Calculated properties

Compound; Space group; Case; measured; Theory; Remark; Result
Fe5Co6Al; I4/mmm; (116) facet; -; r²SCAN; -; work function 4.88 eV
Zn3V2O8; Cmce; -; -; HSE06, without spin-orbit coupling; -; calculated photodiode band gap 4.51 eV
CsNa6Hg4; P4/mmm; -; -; r²SCAN; -; "modulus of elasticity in shear 5 GPa; E 13 GPa"
AgIn2AsTe2; Cc; temperature: 600, bands: hse06, carriers: electrons, doping: 19; -; AMSET without the carriers' screening of phonons (r2SCAN's bands fitted to HSE06's, with spin-orbit coupling); -; "n-type carrier mobility at 600 K computed with AMSET 958 cm²/Vs; μ_e (AMSET, 600 K, second-best axis) 950 cm²/Vs; relative contribution of polar optical phonons to electron scattering in the pure crystal at 600 K 95 %; inverse electron lifetime due to polar phonons in the impurity-free crystal at 600 K 23.0 per ps; electron drift mobility μ computed using AMSET at a carrier density of 10¹⁹ cm⁻³ and 600 K 446 cm²/Vs; electrical conductivity σ calculated with AMSET for 10¹⁹ cm⁻³ electron doping at 600 K 715 S/cm"
Ti5ON4; Immm; (010) surface; -; r²SCAN; -; work function 2.61 eV
Sr6ScGa(BO3)6; R-3; -; -; r²SCAN; -; calculated smallest direct gap 5.35 eV
Ba3Ti3O8; C2/m; -; -; r²SCAN; -; "spectral bandwidth of optical hyperbolicity 0.23 eV; C*_ab 8; CIE L* 48; a* (CIE 1976 L*a*b*) -5; b* color value (+ yellow, − blue) 7; minimum plasma frequency over polarization directions 1.31 eV"
AgCdAlTe3; Cm; -; -; r2SCAN+rVV10; -; atomic volume 31.7 Å3/atom
Ti3C2Sb; P63/mmc; -; -; r²SCAN; -; "modulus of elasticity in shear 97 GPa; E 245 GPa"
beta-GaS; P63/mmc; -; -; full matrix elements in PBEsol, on HSE06's bands; -; hole mobility calculated with full matrix elements 60 cm²/Vs
ScAlGe; Cmcm; -; -; r²SCAN; -; "average interband ε_2 from 800 to 2500 nm 26.4; volume-normalized absorption cross-section of a small spherical particle in water, averaged over λ = 700–1350 nm 4.2 μm² per μm³; volume-normalized absorption cross-section of a small spherical particle in water, averaged over λ = 400–700 nm 12.0 μm² per μm³"
ZnWO4; P2/c; -; -; HSE; -; lattice thermal conductivity (LTC) along the highest-LTC direction, HSE06-BTE, 300 K 5.54 W m⁻¹ K⁻¹
CaAs2P; P-1; -; -; r²SCAN; without scattering by electrons; "r2SCAN phonon thermal conductivity in the a direction at room temperature from Boltzmann transport theory 2.60 W m⁻¹ K⁻¹; b-axis κ_l at room temperature obtained by solving the BTE with the r²SCAN functional 3.16 W m⁻¹ K⁻¹; c-axis κ_lat at room temperature from first-principles Boltzmann transport (r²SCAN) 4.29 W m⁻¹ K⁻¹; isotopically pure average lattice thermal conductivity at room temperature (r2SCAN, BTE) 3.27 W m⁻¹ K⁻¹; highest principal lattice thermal conductivity (LTC) at room temperature from an r2SCAN phonon BTE calculation 4.34 W m⁻¹ K⁻¹"
Cd3I2; C2/m; -; -; r2SCAN+D4, harmonic; -; "lowest zone-centre optical mode frequency calculated with r2SCAN (negative if imaginary) 30 cm^-1; ω_max(Γ) (r2SCAN, no LO-TO splitting) 196 cm^-1; ω_min at cell-doubling q-points (r2SCAN, negative if imaginary) 20 cm^-1; largest-magnitude imaginary frequency in the r2SCAN phonon spectrum (shown as negative, 0 if none) 0 cm^-1; highest lattice vibrational frequency from the r2SCAN meta-GGA 198 cm^-1; first moment of the normalized r2SCAN phonon density of states 70 cm^-1"
Fe2O(PO4); C2/c; -; -; Boltzmann equation in r2SCAN+U; without scattering by spins; "r2SCAN+U Boltzmann-transport phonon thermal conductivity anisotropy factor (highest/lowest direction) at room temperature 1.45; lattice thermal conductivity along the least conductive direction at room temperature (BTE, r2SCAN+U) 3.37 W m⁻¹ K⁻¹; κ_l,avg at room temperature from r²SCAN+U 4.28 W m⁻¹ K⁻¹"
stannite Cu2ZnGeS4; -; -; band gap 2.25 eV (stannite, 300 K, direct), density 4.354 g/cm³ (stannite, 300 K, X-ray); HSE; -; "calculated smallest direct gap 1.70 eV; calculated band gap with SOC 1.69 eV; crystallographic density D_x 4.32 g/cm³; ΔE vs. competing phases 6 meV/atom"
RbPd4Sb12; Im-3; -; -; G0W0@r2SCAN; -; "G0W0 electron lifetime at 2 eV 6.7 fs; electron IMFP at 2 eV (G0W0) 2.7 nm; electron IMFP at 5 eV (G0W0) 1.1 nm; hot-hole lifetime at 2 eV (G0W0) 11.4 fs; hole IMFP at 2 eV (G0W0) 3.3 nm"
HoCo2Si2; I4/mmm; -; -; r2SCAN+rVV10; -; E_f -0.80 eV per atom
Gd5Te7; C2/m; -; -; Boltzmann equation in r2SCAN; -; "ratio of coherence conductivity κ_c to total lattice thermal conductivity κ_L at room temperature (BTE with the r2SCAN functional) 10.37 %; mean relative phonon linewidth at room temperature (r2SCAN) 1.8 %"
Ba2CdAs2; Cmc21; -; -; ensemble Monte Carlo (on r2SCAN's valleys corrected by HSE06); -; "maximum electron drift velocity 1.09 10⁷ cm/s; field E at which electron v_d reaches 90% of v_max 19 kV/cm; electron mobility parallel to the electric field (Monte Carlo) 630 cm²/Vs; average electron velocity over the first 50 nm at 100 kV/cm 2.09 10⁷ cm/s"
Na5Fe3As2O10; P1; -; -; r2SCAN+U; -; "maximum atomic magnetic moment μ_max 3.43 μB; magnetic polarization J 0.00 T; energy of the lowest non-ferromagnetic order relative to the ferromagnetic state -18 meV per magnetic atom"
HgCdO2; C2/m; (010) surface; -; r2SCAN+rVV10; -; surface energy per unit area 0.97 J/m^2
ZnIn2GeN4; I-42m; (101) surface; -; r2SCAN+rVV10; -; surface energy per unit area 2.16 J/m^2
Ca2Zn2Si3; Cmcm; -; -; r²SCAN; -; bulk modulus B_0 70 GPa
HgCd4Se5; R3m; -; -; r2SCAN+rVV10; -; E_f -0.62 eV per atom
MnTiO3; R3c; -; -; r2SCAN+U; -; net magnetic moment μ 0.00 μ_B/atom
La2GdO3; P-3m1; -; -; r²SCAN; -; atomic volume 16.2 Å3/atom
SrPdIn2; Cmcm; -; -; r²SCAN; -; "λ⟨ω²⟩ (r2SCAN, with any SOC correction) 45 meV²; logarithmic average phonon frequency ω_log in r2SCAN, including any spin-orbit correction 9.3 meV; μ₀H_c(0 K) 0 mT"
ReAlGe; I4mm; -; -; r2SCAN+rVV10; -; "r2SCAN phonon thermal conductivity in the a direction at room temperature from Boltzmann transport theory 23.03 W m⁻¹ K⁻¹; b-axis κ_l at room temperature obtained by solving the BTE with the r²SCAN functional 23.03 W m⁻¹ K⁻¹; c-axis κ_lat at room temperature from first-principles Boltzmann transport (r²SCAN) 19.57 W m⁻¹ K⁻¹; phonon mean free path at 50% cumulative lattice thermal conductivity at room temperature (BTE, r2SCAN) 60.7 nm; isotopically pure average lattice thermal conductivity at room temperature (r2SCAN, BTE) 22.58 W m⁻¹ K⁻¹; four-phonon (4ph) share of scattering among the phonons responsible for heat transport at room temperature from the Peierls–Boltzmann equation in r2SCAN 4.8 %"
CaY2Ge4O12; Cmme; -; -; r2SCAN+rVV10; -; "crystallographic density D_x 4.61 g/cm³; ΔE vs. competing phases 39 meV/atom; E_coh 5.88 eV per atom"
Zr4CuAl; P-6m2; -; -; r²SCAN; -; "second-largest principal plasma energy ħω_p as a fraction of the largest 1; planar-surface α_s 42 %; daylight transmittance at a film thickness of 10 nm 21 %; −Re(ε)/Im(ε) at a wavelength of 633 nm 0.00; reflectance at 633 nm 54 %; reflectance difference between polarizations at 633 nm 6 points"
MgZr4N5; I4/m; -; -; r²SCAN; -; "minimum plasma frequency over polarization directions 4.96 eV; second-largest principal plasma energy ħω_p as a fraction of the largest 0.68; planar-surface α_s 34 %; daylight transmittance at a film thickness of 10 nm 68 %; −Re(ε)/Im(ε) at a wavelength of 633 nm 1.91; reflectance at 633 nm 78 %"